| formula | symmetry | system | theory | isotropic part of the ¹⁷O hyperfine tensor [MHz] | ¹⁷O dipolar hyperfine coupling T (A∥ = a_iso + 2T) [MHz] | ¹⁷O quadrupole coupling constant [MHz] | η_Q | Voronoi atomic spin population ρ [electrons] | l = 1 component of the spin population in the atom's PAW sphere [electrons] |
|---|---|---|---|---|---|---|---|---|---|
| monoclinic HfO2 | P21/c | W on Hf's site next to a vacancy of Hf, charge -3, spin 1/2, about C1 symmetry, nucleus: O with 3 Hf at 2.08 to 2.27 Å and 1 W at 2.31 Å, 2.31 Å from the atom with the most spin | HSE06 hybrid DFT | -3.64 | -3.08 | -1.18 | 0.59 | 0.026 | 0.006 |